First-principles data

## CH2CHI on Pt(111)
detailed balance with unit sticking on optB88-vdW//rev-vdW-DF2 results
remark: the same calculation in rev-vdW-DF2 missed its lab check on binding energies
log10 of the desorption rate constant in s⁻¹ (200 °C): -3.8
log10 of the desorption rate constant in s⁻¹ (300 °C): 0.0
log10 of the desorption rate constant in s⁻¹ (400 °C): 2.6

## Al(C2H5)Br2 adsorbed on Al/Sc-terminated Al3Sc(111)
detailed balance with unit sticking on rev-vdW-DF2 results
remark: this method missed its lab check on binding energies; some starts fell apart, so it may be short-lived
log10 of the desorption rate constant in s⁻¹ (200 °C): -3.8
log10 of the desorption rate constant in s⁻¹ (300 °C): -0.2
log10 of the desorption rate constant in s⁻¹ (400 °C): 2.4

## CH2NH adsorbed on Al/Ni-terminated NiAl(110)
detailed balance with unit sticking on r2SCAN+rVV10//rev-vdW-DF2 results
remark: the same calculation in rev-vdW-DF2 missed its lab check on binding energies
log10 of the desorption rate constant in s⁻¹ (200 °C): 3.9
log10 of the desorption rate constant in s⁻¹ (300 °C): 6.3
log10 of the desorption rate constant in s⁻¹ (400 °C): 8.0

## adsorbed CH2CCH2 on the Mo–Si-terminated t-MoSi2(110) surface (t = tetragonal)
detailed balance with unit sticking on r2SCAN+rVV10//rev-vdW-DF2 results
remark: the same calculation in rev-vdW-DF2 missed its lab check on binding energies
log10 of the desorption rate constant in s⁻¹ (200 °C): -9.5
log10 of the desorption rate constant in s⁻¹ (300 °C): -4.7
log10 of the desorption rate constant in s⁻¹ (400 °C): -1.4

## Al(hfac)(CH3)2 adsorbed on Ru(0001), hfac: hexafluoroacetylacetonate
detailed balance with unit sticking on r2SCAN+rVV10//rev-vdW-DF2 results
remark: the same calculation in rev-vdW-DF2 missed its lab check on binding energies; some starts fell apart, so it may be short-lived
log10 of the desorption rate constant in s⁻¹ (200 °C): -16.4
log10 of the desorption rate constant in s⁻¹ (300 °C): -9.8
log10 of the desorption rate constant in s⁻¹ (400 °C): -5.3

## ring species CH(SiCl3)CHCHCHCH adsorbed on TiSi(210) with Si as the outermost layer (b axis shortest, a axis longest)
detailed balance with unit sticking on optB88-vdW//rev-vdW-DF2 results
remark: the same calculation in rev-vdW-DF2 missed its lab check on binding energies
log10 of the desorption rate constant in s⁻¹ (200 °C): 6.0
log10 of the desorption rate constant in s⁻¹ (300 °C): 8.0
log10 of the desorption rate constant in s⁻¹ (400 °C): 9.3

## CH3OH on the Si-terminated PtSi(011) surface (axes b < a < c)
detailed balance with unit sticking on r2SCAN+rVV10//rev-vdW-DF2 results
remark: the same calculation in rev-vdW-DF2 missed its lab check on binding energies
log10 of the desorption rate constant in s⁻¹ (200 °C): 6.2
log10 of the desorption rate constant in s⁻¹ (300 °C): 7.9
log10 of the desorption rate constant in s⁻¹ (400 °C): 9.0

## SiH3N(C(CH3)(NCH3))(CH3) adsorbed on Ru/Si-terminated CsCl-type RuSi(110)
detailed balance with unit sticking on rev-vdW-DF2 results
remark: this method missed its lab check on binding energies; some starts fell apart, so it may be short-lived
log10 of the desorption rate constant in s⁻¹ (200 °C): -4.2
log10 of the desorption rate constant in s⁻¹ (300 °C): -0.1
log10 of the desorption rate constant in s⁻¹ (400 °C): 2.8